DFT results

PW6B95-D3(BJ)//ωB97X-D3(BJ) run on gas-phase reaction SiCl3(CH2CH2CH3) + SiH3OH → SiCl2(OSiH3)(CH2CH2CH3) + HCl, second reactant: a molecular model of a lone silanol, in its smallest model; surface modeled: silica (remark: not checked against measurements; part of the path wasn't followed, so the barrier may be higher) finished: activation enthalpy ΔH‡ at 298 K for the singlet pathway from isolated reactants = 57.1 kJ/mol
ωB97M(2)//PBE0-D3(BJ) run on gas-phase reaction Zr(OiPr)4 + HF → ZrF(OiPr)3 + iPrOH (remark: not checked against measurements; the reactants first form a complex; the barrier from the reactants' complex may be much higher) finished: ΔH‡ (298 K), one step, relative to separated reactants = -43.0 kJ/mol
CCSD(T)//PBE0-D3(BJ) run on gas-phase reaction NiI2 + H2 → NiHI + HI (remark: not checked against measurements; the saddle lies below the separated products; the program warned about an electronic state; a large T1 diagnostic; oxidative addition wasn't searched) finished: ΔH‡ (298 K), one step, relative to separated reactants = 113.4 kJ/mol
r2SCAN-D4//PBE0-D3(BJ) run on the gas-phase reaction Al(C2H5)2Cl → AlH(C2H5)Cl + C2H4 (remark: the same calculation in ωB97M-V missed its lab check on main-group barriers; the saddle lies below the separated products) finished: ΔH‡(298 K), single step = 120.8 kJ/mol
CCSD(T)//PBE0-D3(BJ) run on gas-phase reaction InMe2(dmp) + HF → InMe2F + NMe2Pr, dmp: 3-dimethylaminopropyl (remark: not checked against measurements; the barrier from the reactants' complex may be much higher) finished: ΔH‡ (298 K), one step, relative to separated reactants = 31.6 kJ/mol
ωB97M-V//PBE0-D3(BJ) run on gas-phase reaction TeH(NMe2) → Te + HNMe2 (remark: not checked against measurements; the products need a change of spin) finished: one-step activation enthalpy at 298 K = 140.9 kJ/mol, ΔG‡ (298 K, 1 bar), one step = 142 kJ/mol, ΔG‡ (500 K, 1 bar), one step = 144 kJ/mol, ΔG‡ (700 K, 1 bar), one step = 145 kJ/mol
ωB97M-V//ωB97X-D3(BJ) run on ligand-exchange pathway from SiHCl3 + SiH(CH3)3 to SiH2Cl2 + SiCl(CH3)3 in the gas phase (remark: not checked against measurements) finished: activation enthalpy ΔH‡ at 298 K for the singlet pathway from isolated reactants = 153.4 kJ/mol
CCSD(T)//PBE0-D3(BJ) run on gas-phase reaction GaMe2(O2CH) → GaHMe2 + CO2 (remark: not checked against measurements) finished: one-step activation enthalpy at 298 K = 157.7 kJ/mol
PBE0-D3(BJ)//ωB97X-D3(BJ) run on the gas-phase protolysis NbF5 + H2O2 → Nb(OOH)F4 + HF (remark: the same calculation in ωB97M-V missed its lab check on activation energies) finished: activation enthalpy ΔH‡ at 298 K for the singlet pathway from isolated reactants = 19.2 kJ/mol
CCSD(T)//ωB97X-D3(BJ) run on ligand-exchange pathway from PtCl2(CO)2 + BH3 to PtHCl(CO)2 + BH2Cl in the gas phase (remark: not checked against measurements; its basis overbinds saddles with such heavy atoms, so the barrier is probably too low) finished: activation enthalpy ΔH‡ at 298 K for the singlet pathway from isolated reactants = -15.4 kJ/mol
PBE0-D3(BJ) run on gas-phase reaction Ta(OMe)5 + H2O → Ta(OH)(OMe)4 + MeOH (remark: not checked against measurements; the saddle lies below the separated products; the reactants first form a complex; the barrier from the reactants' complex may be much higher) finished: ΔH‡ (298 K), one step, relative to separated reactants = -22.1 kJ/mol, entropic term ΔS‡ of the one-step barrier at 298 K and 1 bar, measured from separated reactants = -166 J/(mol K)
ωB97M-V//PBE0-D3(BJ) run on gas-phase reaction Cu(hfac)2 + H2 → CuH(hfac) + Hhfac, hfac: hexafluoroacetylacetonato (remark: not checked against measurements; the saddle lies below the separated products; oxidative addition wasn't searched) finished: ΔH‡ (298 K), one step, relative to separated reactants = 131.9 kJ/mol, one-step Gibbs activation energy at 298 K and 1 bar with respect to the free reactants = 160 kJ/mol, one-step Gibbs activation energy at 500 K and 1 bar with respect to the free reactants = 181 kJ/mol, one-step Gibbs activation energy at 700 K and 1 bar with respect to the free reactants = 203 kJ/mol
r2SCAN+rVV10//ωB97M-V run on the gas-phase reaction BH3 → BH + H2 (remark: the same calculation in ωB97M-V missed its lab check on main-group barriers; the saddle lies below the separated products) finished: ΔH‡(298 K), single step = 355.9 kJ/mol
r2SCAN-D4//PBE0-D3(BJ) run on gas-phase reaction Sb(OEt)3 + HF → SbF(OEt)2 + EtOH (remark: not checked against measurements; the reactants first form a complex; the barrier from the reactants' complex may be much higher) finished: ΔH‡ (298 K), one step, relative to separated reactants = -29.9 kJ/mol
PBE0-D3(BJ)//ωB97M-V run on the gas-phase reaction Ag(OtBu) → Ag(OH) + Me2C=CH2 (remark: not checked against measurements) finished: one-step activation enthalpy at 298 K = 193.7 kJ/mol
ωB97M-V//PBE0-D3(BJ) run on gas-phase reaction IrF5 + H2 → IrHF4 + HF (remark: not checked against measurements; oxidative addition wasn't searched) finished: ΔH‡ (298 K), one step, relative to separated reactants = 4.8 kJ/mol, one-step Gibbs activation energy at 298 K and 1 bar with respect to the free reactants = 44 kJ/mol, one-step Gibbs activation energy at 500 K and 1 bar with respect to the free reactants = 71 kJ/mol, one-step Gibbs activation energy at 700 K and 1 bar with respect to the free reactants = 98 kJ/mol
r2SCAN-D4//ωB97X-D3(BJ) run on addition channel of the gas-phase WO2Cl2 + H2O reaction leading to WO(OH)2Cl2 (remark: not checked against measurements) finished: activation enthalpy ΔH‡ at 298 K for the singlet pathway from isolated reactants = 31.7 kJ/mol
PBE0-D3(BJ) run on gas-phase reaction Ir(C5Me5)(chd) + NH3 → Ir(NH2)(chd) + C5Me5H, chd: 1,3-cyclohexadiene (remark: not checked against measurements; the saddle lies below the separated products; the barrier from the reactants' complex may be much higher) finished: ΔH‡ (298 K), one step, relative to separated reactants = 167.3 kJ/mol, entropic term ΔS‡ of the one-step barrier at 298 K and 1 bar, measured from separated reactants = -160 J/(mol K)
ωB97M-V//PBE0-D3(BJ) run on gas-phase reaction Ru(EtCp)Et(CO)2 + SiH4 → Ru(EtCp)H(CO)2 + SiH3Et (remark: not checked against measurements; oxidative addition wasn't searched) finished: ΔH‡ (298 K), one step, relative to separated reactants = 298.1 kJ/mol, one-step Gibbs activation energy at 298 K and 1 bar with respect to the free reactants = 344 kJ/mol, one-step Gibbs activation energy at 500 K and 1 bar with respect to the free reactants = 375 kJ/mol, one-step Gibbs activation energy at 700 K and 1 bar with respect to the free reactants = 405 kJ/mol
ωB97M-V run on the gas-phase reaction SnH2 → Sn + H2 (remark: not checked against measurements; spin-contaminated; the products need a change of spin) finished: one-step activation enthalpy at 298 K = 131.5 kJ/mol, ΔG‡ (298 K, 1 bar), one step = 133 kJ/mol, ΔG‡ (500 K, 1 bar), one step = 134 kJ/mol, ΔG‡ (700 K, 1 bar), one step = 135 kJ/mol, activation entropy ΔS‡ at T = 298 K and p = 1 bar for a single step = -4 J/(mol K)
CCSD(T)//PBE0-D3(BJ) run on gas-phase reaction Co(MeCp)2 + H2 → Co(MeCp)H + MeCpH (remark: not checked against measurements; the saddle lies below the separated products; a ground state's spin is unsure; a large T1 diagnostic; the products need a change of spin; oxidative addition wasn't searched) finished: ΔH‡ (298 K), one step, relative to separated reactants = 162.5 kJ/mol
PBE0-D3(BJ) run on the gas-phase reaction SiH3(NHMe) → SiH4 + HN=CH2 (remark: not checked against measurements) finished: one-step activation enthalpy at 298 K = 326.8 kJ/mol, activation entropy ΔS‡ at T = 298 K and p = 1 bar for a single step = -17 J/(mol K)
r2SCAN-D4//PBE0-D3(BJ) run on gas-phase reaction WCl5 + SiH4 → WHCl4 + SiH3Cl (remark: not checked against measurements; spin-orbit coupling is treated only roughly) finished: ΔH‡ (298 K), one step, relative to separated reactants = 62.6 kJ/mol
PBE0-D3(BJ)//ωB97X-D3(BJ) run on ligand-exchange pathway from VOCl3 + AlH3 to VH(O)Cl2 + AlH2Cl in the gas phase (remark: not checked against measurements; the saddle lies below the separated products) finished: activation enthalpy ΔH‡ at 298 K for the singlet pathway from isolated reactants = -57.1 kJ/mol